DFT results

GaAlSb2 (P-4m2), Fe substituting for Ga (FeGa), ordered alloy by r2SCAN+rVV10 => dNN(Fe–Sb) at q = 0 2.61 angstrom, Fe dopant offset from the lattice site at q = 0 0.03 angstrom, dNN(Fe–Sb) at q = -1 2.59 angstrom, Fe dopant offset from the lattice site at q = -1 0.02 angstrom